DFT results

According to r²SCAN, tetragonal Ag4 Au1 O4 in I4/m, tetragonal has a hyperbolic bandwidth of 0.09 eV and a mean imaginary part of the interband dielectric function from 800 to 2500 nm of 2.9.
At the r²SCAN level, V2FeCoP2 in Pmc21 shows an average net Bader charge per V atom of 1.19 e, an average net Bader charge per Fe atom of 0.01 e, an average net Bader charge per Co atom of -0.16 e and an average net Bader charge per P atom of -1.11 e.
According to r2SCAN+U, rhombohedral Cr1 H3 O3 in R$\bar{3}$, rhombohedral has a shortest O–H distance of 0.99 Å and a shortest Cr–O distance of 1.98 Å.
According to r2SCAN+rVV10, NaAg2PtCl8 in P2/m has an average atomic basin volume of sodium from Bader analysis of 8.9 Å^3, an average atomic basin volume of silver from Bader analysis of 18.4 Å^3, an average atomic basin volume of platinum from Bader analysis of 14.2 Å^3 and an average atomic basin volume of chlorine from Bader analysis of 27.2 Å^3.
At the r²SCAN level, tetragonal Hf1 Pt1 Rh1 Zn1 in I$\bar{4}$m2, tetragonal shows a compression modulus of 201 GPa.
At the r²SCAN level, rhombohedral Co2 Np1 in R3m, rhombohedral shows a Np 6d partial density of states at the Fermi level per eV per Np atom of 0.26, a Np 5f partial density of states at the Fermi level per eV per Np atom of 1.34 and a Co 3d partial density of states at the Fermi level per eV per Co atom of 0.94.
At the r²SCAN level, hexagonal Mn1 S6 Ta3 in P6$_3$22, hexagonal shows a magnetic moment of 0.44 μB per atom.
At the r²SCAN level, monoclinic Al2 Au1 Pd8 in C2/m, monoclinic shows an electric field gradient (EFG) V$_{zz}$ at aluminum nuclei of -0.91 ×10²¹ V/m², an EFG asymmetry parameter η at the Al site of 0.95, a magnitude of the Al quadrupole coupling constant of 3.22 MHz and an Al NQR frequency ν$_{NQR}$ (highest line) of 0.860 MHz.